First-principles data

TASK predicts that interstitial H near the a-HfO2/a-In3GaZn2O8 interface (depth of 0.2 Å in amorphous HfO2 from interface 1, 1 O neighbor(s) in charge state +1, 1 In and 1 Zn neighbor(s) in charge state -1) (remark: one site in one model; shallow levels aren't counted) has a stable defect charge at EF − EV = 0, with EV that of a-In3GaZn2O8 of 1 e and an equilibrium defect charge in the n-type limit, EF = EC of amorphous In3GaZn2O8 of -1 e. TASK predicts that oxygen-vacancy–nitrogen complex near the interface of an amorphous Al2O3 film on amorphous In3GaZn2O8 (5.2 Å from interface 1 on the amorphous Al2O3 side) (remark: one site in one model; shallow levels aren't counted) has a stable defect charge at EF − EV = 0, with EV that of a-In3GaZn2O8 of 1 e and an equilibrium defect charge in the n-type limit, EF = EC of amorphous In3GaZn2O8 of -1 e.